DFT results

hybrid DFT (HSE06) predicts that a Si vacancy near the interface of nitrided SiO2 on the polar faces of 4H-SiC (0.6 Å into the 4H-SiC from interface 1, the Si face, (0001), of 4H-SiC against nitrided SiO2, at a site bonded to 3 C + 1 N, Fermi level at the VBM of 4H-SiC, against Si) (remark: one site in one model; a broken-symmetry spin state; not checked against measurements) has a formation energy (charge -1) of 9.85 eV. DFT (r2SCAN) predicts that InAlP2:Ge (P-4m2, [Ge] = 3.4×10²⁰ cm⁻³, 3.12% of Al sites) (ordered alloy, periodic array of neutral dopants, at the undoped r2SCAN lattice, no spin-orbit coupling) (remark: not checked against measurements; one dopant per cell can't show mixed charge states) has a number of free carriers per dopant in the host's bands of 0.00. HSE06 at r2SCAN's lattice gives C on B's site next to S on N's site in BN [F-43m] (charge +1, C3v symmetry, atom: the defect's C, with 3 N and 1 S as neighbours) a single-atom (Einstein) wavenumber (stiffest axis, with all other atoms held) of 1022 cm-1. DFT (r2SCAN) gives an O atom (bonded to 3 In and 2 Zn; 3.97 Å from the defect) at two interstitial H from a split H2 (charge 0; as one H on metal and a hydroxyl; the metals nearest to either H are In at 1.8 Å, Zn at 2.3 Å, In at 2.6 Å, In at 2.8 Å and In at 3.2 Å) in amorphous In-Zn-O with In:Zn = 5:1 (remark: such values missed their lab check; a learned potential made the glass) a quadrupole coupling C_Q of ¹⁷O of 1.82 MHz and a field-gradient asymmetry η of 0.53.